Simulation summary

Calculations on a surface Rh atom (bonded to 9 Rh, and to Mg of the adsorbate; level with the adsorbate-free surface's top heavy atom; one of 2 alike) beside intact adsorbed MgCp2 on Rh(111) (clean surface) (coverage 1.01 × 10¹⁴ cm⁻²) with r²SCAN+rVV10 (remark: partly dissociated, with a bond stretched by over 18%; at best metastable, as a reacted form is lower) yield a lower end of the Rh–Rh bond-length range of 2.62 Å, a Rh-Rh bond length (max) of 2.77 Å and a Rh–Mg(ads) bond length of 2.61 Å.